Task: estimate the rVV10 result for trigonal Zr3SnSTe7 [P3m1] (-1.2% biaxial strain in the (0001) plane).
Answer: density of states within about 0.4 eV of the Fermi level 0.418 states/eV per atom, energy relative to the unstrained cell 2.503 meV/atom and mean in-plane stress, positive in tension -0.983 GPa